Computed values

zinc blende ZnO with Na on 8.33% of the cation sites and Sc on 8.33% of the cation sites, stress-free, one quasi-random Zn40Na4Sc4O48 cell / r2SCAN+rVV10 / CN_eff(O) 3.9 / average bond length of O 1.977 Å
polar orthorhombic (Pca21) Hf0.5Zr0.5O2 with Sn on 6.25% of the cation sites, clamped to the polar phase's (001) plane at -2% biaxial strain, in its own lowest orientation, one quasi-random Hf15Zr15Sn2O64 cell / r2SCAN+rVV10 / CN_eff(O) 3.4 / average bond length of O 2.134 Å
orthorhombic antipolar Hf<sub>0.5</sub>Zr<sub>0.5</sub>O<sub>2</sub> (space group No. 61, Pbca) containing barium on 3.12% of its cation sites and charge-balancing oxygen vacancies on 1.56% of its O sites, clamped to the polar phase's (001) plane at -1% biaxial strain, in its own lowest orientation, one quasi-random Zr16Hf15BaO63 cell / r2SCAN+rVV10 / CN_eff(O) 3.3 / average bond length of O 2.131 Å
Na/In co-doped zinc-blende ZnO (8.33% Na and 8.33% In, as fractions of cation sites), stress-free, one quasi-random Zn40Na4In4O48 cell / r2SCAN+rVV10 / CN_eff(O) 3.9 / average bond length of O 1.984 Å
antipolar Pbca-HfO<sub>2</sub> with 6.25% of the host cations replaced by lanthanum and 6.25% by tantalum, clamped to the polar phase's (001) plane at 0% biaxial strain, in its own lowest orientation, one quasi-random Hf28La2Ta2O64 cell / r2SCAN+rVV10 / CN_eff(O) 3.3 / average bond length of O 2.133 Å
Hf<sub>0.5</sub>Zr<sub>0.5</sub>O<sub>2</sub>:K (Pca2₁, 6.25% cation-site substitution, 4.69% of O sites vacant for charge balance), stress-free, one quasi-random Hf15Zr15K2O61 cell / r2SCAN+rVV10 (remark: a more distorted form of the stress-free polar phase is lower) / CN_eff(O) 3.2 / average bond length of O 2.129 Å
rock salt ZnO with Na on 8.33% of the cation sites and Y on 8.33% of the cation sites, stress-free, one quasi-random Zn40Na4Y4O48 cell / r2SCAN+rVV10 / CN_eff(O) 5.7 / average bond length of O 2.152 Å
Hf<sub>0.5</sub>Zr<sub>0.5</sub>O<sub>2</sub>:Ba (Pca2₁, 6.25% cation-site substitution, 3.12% of O sites vacant for charge balance), clamped to the polar phase's (111) plane at -2% biaxial strain, in its own lowest orientation, one quasi-random Hf15Zr15Ba2O62 cell / r2SCAN+rVV10 / CN_eff(O) 3.2 / average bond length of O 2.119 Å
polar orthorhombic (Pca21) Hf0.5Zr0.5O2 with Y on 12.5% of the cation sites and compensating vacancies on 3.12% of the O sites, clamped to the polar phase's (001) plane at 0% biaxial strain, in its own lowest orientation, one quasi-random Hf14Zr14Y4O62 cell / r2SCAN+rVV10 / CN_eff(O) 3.4 / average bond length of O 2.144 Å
P21/c monoclinic HfO<sub>2</sub> with 3.12% La and 3.12% Y cation-site substitution and 1.56% compensating O-site vacancies, stress-free, one quasi-random Hf30LaYO63 cell / r2SCAN+rVV10 / CN_eff(O) 3.4 / average bond length of O 2.131 Å